First-principles data

## single-silanol-terminated (101) surface of α-cristobalite SiO<sub>2</sub> with a hydroxyl density of 4.9 nm⁻², etch step (*O)3SiF + MeOH(g) → (*O)2SiF(OCH3) + *OH (MeOH breaking the Si-O back bond), 1.63 nm² cell
r2SCAN+rVV10 results
remark: charges from the smooth valence density
net atomic charge of the reacting Si in the TS from Bader analysis: 3.26 e
net atomic charge of the reacting H in the TS from Bader analysis: 0.66 e

## amorphous Si<sub>3</sub>N<sub>4</sub> with surface densities of 4.3 NH<sub>2</sub> and 4.3 NH per nm², reaction [C5H7O2]* + HfCl4 → Cl* + [C5H7O2]HfCl3 at a full inhibitor layer of acetylacetone (enol) (bound by Hacac + NH2* → C5H7O2* + NH3; 3.4 per nm²), 1.16 nm² cell
r2SCAN+rVV10 results
remark: one patch of a glass that a learned potential made; the slab has a lower form
partial charge of the reacting Si atom at the transition state from Bader analysis: 3.04 e
partial charge of the reacting O atom at the transition state from Bader analysis: -1.27 e
partial charge of the reacting Hf atom at the transition state from Bader analysis: 2.53 e
partial charge of the reacting Cl atom at the transition state from Bader analysis: -0.69 e